Simulation summary

Calculations on hole carriers in barium tellurate (space group P21/c, no. 14) with HSE06 with spin–orbit coupling yield a maximum S²σ/τ at 300 K of 12 ×10¹⁰ W/(m K² s), a maximum S²σ/τ at 600 K of 24 ×10¹⁰ W/(m K² s) and a maximum S²σ/τ at 900 K of 26 ×10¹⁰ W/(m K² s).
With r2SCAN, we obtain for DyMgIn (space group P-62m, no. 189) a ρ(300 K) of 36 μΩ-cm.
Calculations on HfIr3B4 (space group P63/m, no. 176) with r²SCAN with spin–orbit coupling (remark: The undoped crystal's own electrons and holes change the coefficient by 10 μV/K or more up to 10²¹ per cm³ at 300 K, up to 10²¹ at 600 K and up to 10²¹ at 900 K, and the second set's often at heavier doping and lower temperature too. Those values, of which some even have their sign reversed, hang on the overlap, and on giving electrons and holes the same relaxation time. r2SCAN can close a real gap. HSE06 gives these bands no gap) yield an intrinsic carrier concentration at 300 K of 2.3e+21 per cm³, an intrinsic carrier concentration at 600 K of 2.4e+21 per cm³ and an intrinsic carrier concentration at 900 K of 2.5e+21 per cm³.
Calculations on Ag4TeS5 (space group I4/m, no. 87) with r2SCAN yield an Ag-projected mean phonon frequency of 87 cm⁻¹, a Te-projected mean phonon frequency of 123 cm⁻¹ and a S-projected mean phonon frequency of 173 cm⁻¹.
Calculations on hole carriers in cesium hexachlorocerate(IV) (space group P-3m1, no. 164) with HSE06 with spin–orbit coupling yield a maximum S²σ/τ at 300 K of 12 ×10¹⁰ W/(m K² s), a maximum S²σ/τ at 600 K of 16 ×10¹⁰ W/(m K² s) and a maximum S²σ/τ at 900 K of 18 ×10¹⁰ W/(m K² s).
Calculations on Bi3SbO7 (space group P-1, no. 2) with r2SCAN yield a strongest IR peak position of 289 cm⁻¹, an IR intensity of the most intense mode of 1026 km/mol, a summed IR intensity ΣI_IR of 11282 km/mol and an ωLO,max of 712 cm⁻¹.
With r2SCAN, we obtain for Bi2ZnPtO6 (space group P21/c, no. 14) an ion-clamped dielectric constant of 7.24, an ionic permittivity of 21.1, an index of refraction of 2.69, a birefringence magnitude of 0.265, a normal-incidence reflectivity from ε∞ of 0.210 and an αe of 20.4 Å³ per formula unit.
With r²SCAN with spin–orbit coupling, we obtain for CaPdP2O7 (space group Imma, no. 74) (remark: The undoped crystal's own electrons and holes change the coefficient by 10 μV/K or more up to 10¹⁸ per cm³ at 600 K and up to 10¹⁹ at 900 K, and the second set's often at heavier doping and lower temperature too. Those values hang on the gap, and on giving electrons and holes the same relaxation time. r2SCAN usually makes a gap too narrow. HSE06 gives these bands a gap of 2.38 eV) an intrinsic σ/τ at 600 K of 0.017 ×10¹⁸ per Ω m s and an intrinsic σ/τ at 900 K of 0.28 ×10¹⁸ per Ω m s.
Calculations on orthorhombic neodymium cobaltite (space group Pnma, no. 62) with r²SCAN+U (remark: without LO-TO splitting) yield a highest phonon wavenumber at q = 0 (without LO–TO splitting) of 705 cm⁻¹.
Calculations on strontium tellurate (space group Pbcn, no. 60) with r2SCAN yield a dω_max/dP of 5.8 cm-1/GPa, a −d ln ω_max/d ln V of 0.61, a smallest Gruneisen parameter of phonon modes at 50 cm-1 and above of -0.6 and a B of 83 GPa.
Calculations on sodium orthoborate (space group P21/c, no. 14) with r2SCAN yield a Na-projected mean phonon frequency of 210 cm⁻¹, a B-projected mean phonon frequency of 888 cm⁻¹ and an O-projected mean phonon frequency of 442 cm⁻¹.
Calculations on Tl2BeBr4 (space group P21/m, no. 11) with r²SCAN+rVV10 yield a square root of the per-axis mean-square displacement (MSD) of Tl at 0 K of 0.050 Å, a square root of the per-axis mean-square displacement (MSD) of Be at 0 K of 0.073 Å and a square root of the per-axis mean-square displacement (MSD) of Br at 0 K of 0.055 Å.